RuGa contact to Si(111) by r²SCAN → interface energy E_int 0.02 J/m2
wurtz-stannite AgCd2GaS4(010) on top of orthorhombic Ag3PSe4(010) by r2SCAN+rVV10 with HSE06 band edges → valence band discontinuity ΔEv (positive if higher in the film) -0.51 eV, conduction band discontinuity ΔEc (positive if higher in the film) 0.39 eV
hexagonal InN(11-20) on top of cubic SiGe(110) by r2SCAN+rVV10 with HSE06 band edges → valence band discontinuity ΔEv (positive if higher in the film) -1.58 eV, conduction band discontinuity ΔEc (positive if higher in the film) -1.90 eV
Ia-3 Sc2O3(100) on P2/c InNbO4(010) by r2SCAN+rVV10 with HSE06 band edges → valence band discontinuity ΔEv (positive if higher in the film) 0.09 eV, conduction band discontinuity ΔEc (positive if higher in the film) 0.90 eV
orthorhombic Ag3PS4(010) on top of tetragonal RbN3(100) by r2SCAN+rVV10 with HSE06 band edges → valence band discontinuity ΔEv (positive if higher in the film) 1.24 eV, conduction band discontinuity ΔEc (positive if higher in the film) -2.02 eV
Mo(110) bonded to orthorhombic perovskite-type CaTiO3(100) by r2SCAN+rVV10 → interlayer distance at the interface 1.45 Å
orthorhombic V6Si5(010)/rhombohedral Al2O3(01-12) interface by r2SCAN+rVV10 → shortest nearest-neighbor distance across the interface 1.79 Å, interfacial dipole energy 1.06 eV
hexagonal MnBi(10-10)/stannite Cu2CdGeTe4(110) interface by r2SCAN+rVV10 → shortest nearest-neighbor distance across the interface 2.59 Å, interfacial dipole energy -0.46 eV
Im-3m Li(110) on Im-3m Fe(110) by r2SCAN+rVV10 → work of separation 2.21 J/m2, shortest nearest-neighbor distance across the interface 2.51 Å, Φ(film) − Φ(substrate) -1.77 eV
cubic MgS(100)/monoclinic ZnV2O6(201) interface by r2SCAN+rVV10 → work of separation 0.37 J/m2, shortest nearest-neighbor distance across the interface 2.07 Å, interfacial dipole energy -0.51 eV
bcc Cr(100)/SnSe(010) [Cmcm] interface by r2SCAN+rVV10 (remark: this method failed a lab check: work of separation) → work of separation 1.24 J/m2
Ru in place of Ti at the interface of C49-TiSi2(010) on Si0.5Ge0.5(001), 1.62×10¹⁴ per cm² by r²SCAN (remark: an idealized interface; this method failed its lab check) → ΔE_seg from C49-TiSi2 -1.83 eV, dopant-induced shift of the electron Schottky barrier -0.02 eV
CsCl-type NdZn(100)/rhombohedral BaTiF6(10-10) interface by r2SCAN+rVV10 → shortest nearest-neighbor distance across the interface 2.36 Å, interfacial dipole energy -1.32 eV
P63/mmc ZrNi3(10-10) on Pm-3m BaZrO3(100) by r2SCAN+rVV10 → shortest nearest-neighbor distance across the interface 2.03 Å, interfacial dipole energy 1.13 eV
SrTiO3/BaTiO3 heterojunction, strained to NdScO3 (001) by a dielectric-dependent hybrid + SOC (remark: this method failed a lab check: barrier for electrons) → conduction band discontinuity ΔEc (positive if higher in the second layer) -0.179 eV
W(110) bonded to SrO-terminated cubic perovskite-type SrTiO3(001) by r2SCAN+rVV10 with HSE06 band edges (remark: the interface didn't stay intact) → n-type Schottky barrier -0.01 eV